Compound  Case  Theory  Remark  Initial-state O 1s core-level shift (CLS) from the mean O binding energy in the defect-free film [eV]  Initial-state O 1s core-level binding energy shift relative to the same atom in the defect-free structure [eV]
InGaZnO₄ (amorphous, low density, 5.53 g/cm³)  O atom (bonded to 2 Ga and 1 Zn; to 1 In, 2 Ga and 1 Zn without the defect; 2.00 Å from the defect) at interstitial H (charge +1; as a hydroxyl; nearest metals In at 2.6 Å, In at 2.6 Å, In at 2.7 Å, Ga at 2.8 Å and Ga at 2.8 Å)  DFT (r2SCAN)  not checked against measurements; a learned potential made the glass; includes a lasting rearrangement of the glass; without the cell's charged background, about 0.2 eV higher per unit of positive charge; with the core hole its sign may differ  0.58  -0.42